Computed values

tetragonal ZrRuIn$_5$ (space group P4/mmm, tetragonal) by r²SCAN => average volume per atom 22 Å³/atom
hexagonal Pd$_6$ZnSb$_2$ (space group P$\bar{6}$2m, hexagonal) by r²SCAN => shear elastic modulus 29.1 GPa, tensile modulus 81.7 GPa, transverse contraction ratio 0.40, ρ 10.6 g cm⁻³, B 125 GPa, universal anisotropy 5.9
tetragonal Ti$_2$Pd$_3$Ag (space group P4mm, tetragonal) by r²SCAN => ⟨ε$_2$^inter⟩ (800–2500 nm) 20
orthorhombic MnFeCoGa (space group Pmmm, orthorhombic) by r²SCAN => reflectance at a wavelength of 450 nm 55 %, reflectance at a wavelength of 550 nm 54 %, reflectance at a wavelength of 633 nm 58 %, reflectance at a wavelength of 650 nm 58 %
Sc6RhAl2 (space group P-62m) by r²SCAN => real relative permittivity (n² − k²) at 633 nm -1.8, optical dielectric constant (imaginary part, 633 nm) 13
tetragonal Rb$_3$AsCl$_7$ (space group P4/mbm, tetragonal) by r2SCAN+rVV10 => normalized first moment of the occupied Cl 3p projected density of states about the VBM -2.19 eV
Li2PdAuCd4 (space group P4/mmm) by r²SCAN => electronic density of states at the Fermi level N(E$_F$) 0.28 per eV per atom
tetragonal NbSiTe (space group P4/nmm, tetragonal) by r2SCAN+rVV10 => CIE L* 71, a* coordinate in CIELAB color space -3, b* coordinate in CIELAB colour space -2, chroma (C*$_{ab}$) 4
triclinic C$_{28}$H$_{24}$N$_2$O$_4$S$_4$ (space group P$\bar{1}$, triclinic) by r2SCAN+rVV10 => zz component of the N electric-field-gradient tensor in its principal axis system -7.55 ×10²¹ V/m², N quadrupolar asymmetry parameter η$_Q$ 0.05, N quadrupolar coupling constant C$_Q$ (absolute value) 3.73 MHz, highest nuclear quadrupole resonance frequency of nitrogen 2.85 MHz
orthorhombic C$_{14}$H$_{12}$Ag$_2$N$_8$S$_2$ (space group Aea2, orthorhombic) by r2SCAN+rVV10 shifted to the HSE06 gap => static refractive index n(0) 1.93, ε$_∞$ 3.73, 589 nm refractive index 2.03, double refraction at long wavelengths 0.562, optical anisotropy Δn (589 nm) 0.694, direct-transition absorption onset at α = 1 × 10⁴ cm⁻¹ 3.29 eV
orthorhombic Ti$_5$Cu (space group Cmmm, orthorhombic) by r²SCAN => single-crystal elastic constant C11 157 GPa, single-crystal elastic constant C12 101 GPa, single-crystal elastic constant C13 89.8 GPa, single-crystal elastic constant C22 140 GPa, single-crystal elastic constant C23 102 GPa, single-crystal elastic constant C33 153 GPa
orthorhombic La$_3$Bi$_2$Te (space group Immm, orthorhombic) by r2SCAN+rVV10 => K$_0$ 56 GPa
tetragonal Ca$_2$Pd$_4$CuAs$_3$ (space group P$\bar{4}$m2, tetragonal) by r²SCAN => reflectance dip wavelength 670 nm, R$_{min}$ at the reflectivity dip 49 %
Ca2La3 (space group R-3m) by r²SCAN => ρλ product along the least favorable axis 27.8 ×10⁻¹⁶ Ω m², transport spin polarization P$_t$ -16 %
rhombohedral Ti$_5$CN$_4$ (space group R$\bar{3}$m, rhombohedral) by r²SCAN => absorptive part of the interband relative permittivity at 3 eV 5.9, absorptive part of the interband relative permittivity at 5 eV 8.6
orthorhombic Cu$_2$Cr$_3$TaS$_8$ (space group Pmma, orthorhombic) by r²SCAN => zz component of the Ta electric-field-gradient tensor in its principal axis system 11.3 ×10²¹ V/m², Ta quadrupolar asymmetry parameter η$_Q$ 0.40, Ta quadrupolar coupling constant C$_Q$ (absolute value) 862 MHz, highest nuclear quadrupole resonance frequency of tantalum 182 MHz
Tl3Sm2ErSe6 (space group C2/m, No. 12) by r2SCAN+rVV10 => ΔH$_f$ -1.6 eV/atom
Ni (space group R-3m) by HSE06 => calculated E$_{gap}$ 0.0 eV; vs observed: Ni (Fm-3m): band gap = 0 eV (a metal, no gap)
triclinic Ag$_2$PbNpBr$_8$ (space group P$\bar{1}$, triclinic) by r2SCAN+U => magnitude of m$_s$(Np) with SOC 2.85 μ_B, net spin magnetic moment including spin–orbit interaction 2.88 μB per formula unit
triclinic Rb$_2$VTe$_3$ (space group P$\bar{1}$, triclinic) by r2SCAN+rVV10 => tellurium 5p occupation number per atom 4.7, normalized first moment of the occupied Te 5p projected density of states about the VBM -1.79 eV
tetragonal BaFeAsO (space group P4/nmm, tetragonal) by r²SCAN => absorptive part of the interband relative permittivity at 3 eV 4.7, absorptive part of the interband relative permittivity at 5 eV 3.8
C17H17BrO5 (space group P21) by r2SCAN+rVV10 shifted to the HSE06 gap => direct-transition absorption onset at α = 1 × 10⁴ cm⁻¹ 4.63 eV, calculated blueshift of the absorption onset from the bandgap 0.00 eV, direct-transition absorption onset at α = 10 × 10⁴ cm⁻¹ 4.70 eV, optical absorption coefficient for vertical transitions at a wavelength of 589 nm 0.00 per μm, ideal solar cell efficiency for a 0.5 μm thick absorber with direct absorption only 0.0 %
monoclinic Ba$_2$BiV$_3$O$_{11}$ (space group P2$_1$/c, monoclinic) by r²SCAN => electron effective mass along [010] 3.3 m_e, electron mass parallel to the c-axis 4.7 m_e, effective mass of electrons normal to the (100) plane 34 m_e
tetragonal AuZn$_2$ (space group I4/mmm, tetragonal) by r²SCAN => Zn–Zn nearest-neighbor distance 2.71 Å, minimum gold–zinc bond distance d$_{min}$ 2.72 Å